DFT results

We ran r2SCAN on migration of the N_C–v_C pair in silicon carbide (4H, 1- charge state) (remark: this method missed its lab check) and found that its activation energy for migration in the (0 0 1) plane is 3.85 eV.

When interstitial N diffusion in titanium dioxide (anatase, 1- charge state) is calculated with RPA+ on r2SCAN's orbitals (remark: this method missed its lab check), the activation energy for migration in the (0 0 1) plane is 1.97 eV.

When migration of the Zr_Ta–v_Ta pair in tantalum carbide [Fm-3m, #225] (rock-salt) is calculated with r2SCAN, the three-dimensional migration energy is 5.38 eV and the highest saddle-point energy for solute jumps is 5.20 eV.

When interstitial Li diffusion in ordered Hf0.5Zr0.5O2 [Pc, #7] (ordered ferroelectric, 1+ charge state) is calculated with r2SCAN, the barrier to migration in the [1 0 0] direction is 1.18 eV, the E_m in the (0 1 0) plane (upper bound) is 1.74 eV and the upper limit of the migration energy for three-dimensional diffusion is 2.99 eV.